[HSE06 ΔSCF] SiO2 on Si(001) under 1.5% biaxial compression, Si atom (bonded to 4 Si at 2.33 to 2.34 Å; 8.9 Å into the Si from the interface) in a stack (remark: atoms' shifts narrowly missed their lab check; one small model of the interface; the frozen core made Si's shifts 12% too large in test molecules): core-level Si 2p binding-energy shift (relative to the mean line inside the Si) = 0.00 eV